{"compound": "AgBiSb2Te4", "space_group": "I4/mmm, tetragonal", "method": "OFR2", "remark": "doubtful: it includes the strain energy of another functional's geometry", "excess enthalpy over a mechanical mixture of I4/mmm AgSb3Te4 and I4/mmm AgBi3Te4 [meV per atom]": -1.355}